| Compound | Symmetry | Case | Method | Remark | Result |
|---|---|---|---|---|---|
| HfTa4Nb5(101) | P4/mmm, No. 123 | film thickness 9.7 Å | rev-vdW-DF2 | - | density of states within about 0.2 eV of the Fermi energy 1.209 states/eV per atom |
| TaWMo | - | (100)-oriented slab, ≈13-Å-thick layer | HSEsol+SOC | - | calculated E_g 0.00 eV |
| TiCr2 | Fd-3m, No. 227 | point defect Na_Cr, 1-in-16 replacement | PET-OMat-S (machine-learned potential) | - | substitution energy E_sub 5.10 eV |
| CdZn2O3(010) | Cc, No. 9 | film thickness 15.1 Å | PBEsol | - | conduction band minimum below the vacuum level 5.19 eV |
| Ni3O4 | I41/amd | B substituting for O, 1 in 16 | HSE06 | doubtful | net spin magnetisation per cell 3 μB; largest local magnetic moment (spin contribution) 1.959 μB |
| Tl2SnF2Br3Cl | Cm, No. 8 | - | r²SCAN+rVV10 | - | volume per atom 26.4 Å³/atom |
| KRhSe2 | R-3m, No. 166 | - | PET-MAD-S 1.6 (machine-learned potential) | - | ΔH_f -0.88 eV per atom |
| ScInGa2O6 | Cm, No. 8 | point defect S_O (next to 3 Ga), 1-in-18 replacement | HSE06 | - | calculated largest gap near E_F 3.356 eV; calculated energy of the lowest unoccupied state relative to the highest occupied state 3.356 eV |
| BaCoNiP2 | - | (100)-oriented slab, ~8 Å thick, outermost Ba replaced by Ca | r²SCAN | - | density of states within about 0.2 eV of the Fermi energy 0.553 states/eV per atom |
| Ba2CuZn3Sn4 | C222, No. 21 | point defect Ge_Sn (site 1 of 3), 1-in-12 replacement | PBEsol | - | substitution energy E_sub 0.22 eV |
| ZrTi4Fe5 | P4/mmm, No. 123 | - | PBEsol | without LO-TO splitting | maximum zone-center phonon frequency (no LO-TO splitting) 385 cm-1 |
| Ni3Si4 | P-1 | neutral Ni vacancy (10-fold site), 35-atom cell | PBEsol | - | density of states within about 0.4 eV of the Fermi energy 0.335 states/eV per atom |
| La2Ag2O5 | C2/m, No. 12 | - | PBEsol | - | a 13.07 Å; lattice constant b 4.218 Å; c lattice constant 5.165 Å; density 7.142 g/cc; mean nearest-neighbor separation 2.140 Å; β (conventional cell) 110.5 degrees |
| Pb2HgS2I2 | C2/m | (010) surface, 6.6 Å film | HISS | - | calculated min. direct gap 2.985 eV |
| Ti3MnFe2 | P4/mmm, No. 123 | neutral point defect Fe_Mn, 24-atom supercell, elemental reference states | r²SCAN | doubtful | defect formation enthalpy ΔH_f -0.18 eV |
| cesium tetrahydroborate(001) | F-43m, No. 216 | film thickness 7.2 Å | GW (G₀W₀@r²SCAN) | doubtful | calculated E_g 9.02 eV |
| Y8P3Te4Se | R-3m, No. 166 | point defect Zr_Y (next to 3 P and 3 Te), 1-in-16 replacement | HISS | - | density of states within about 0.4 eV of the Fermi energy 0.300 states/eV per atom |
| Mg4Ga2BiSbN8 | Pm | - | optB88-vdW | doubtful: it includes the strain energy of another functional's geometry | ΔH_f -0.50 eV per atom |
| Ga5AlAsSb5 | P3m1, No. 156 | - | LDA | - | calculated energy of the lowest unoccupied state relative to the highest occupied state 0.000 eV |
| Na5Cl4Br(010) | C2/m, No. 12 | film thickness 8.0 Å | PBEsol | - | E_vac − E_VBM 6.18 eV |
| Y2PtNi3Si4 | P-4m2, No. 115 | point defect Sb_Si (site 1 of 3), 1-in-16 replacement | r²SCAN+rVV10 | - | density of states within about 0.4 eV of the Fermi energy 0.442 states/eV per atom |
| BaAg2GaGe | P4/nmm | (100) surface, 9.1 Å film | PBEsol+D3(BJ) | doubtful: it includes the strain energy of another functional's geometry | surface energy per unit area 1.23 J/m^2 |
| bismuth diselenide | C2/m, No. 12 | - | PET-OMAD-S+D3(BJ) (machine-learned potential) | - | ΔH_f -0.31 eV per atom |
| MgZn2O3 | Cc | S substituting for O (site 1 of 3), 1 in 18 | r²SCAN | - | a 5.626 Å; lattice constant b 9.757 Å; c lattice constant 5.642 Å; average distance from the dopant site to its 4 nearest neighbors 2.266 Å; relative change in volume per atom 3.119 % |